Computed values

monoclinic C5H5NCl2 (space group #11)
functional: HSE
calculated Eg^dir: 3.99 eV
bandgap calculated with spin–orbit coupling (SOC): 3.98 eV

triclinic InV2O6 (space group #2)
functional: HSE
calculated Eg^dir: 2.30 eV

Li2Al2SeS3 (space group C2)
functional: HSE
calculated Eg^dir: 4.36 eV
bandgap calculated with spin–orbit coupling (SOC): 4.33 eV

Eu2ZnVO2Se2 (space group P3m1)
functional: HSE
calculated Eg^dir: 1.12 eV